We ran r2SCAN+D4 on tetragonal Hg₂AgPBr₂ (space group I4̄2d) and found that its average electron effective mass is 0.21 m0.
When orthorhombic GeBr₂ (space group Pnnm) is calculated with DFT (r2SCAN), the average electron effective mass is 0.41 m0.
When orthorhombic MgZnO₂ (magnesium zinc oxide) (space group Pmc2₁) is calculated with DFT (r2SCAN), the average electron effective mass is 0.31 m0.
We ran DFT (r2SCAN) on tetragonal BeLi₂SiTe₄ (space group I4̄) and found that its average electron effective mass is 0.66 m0.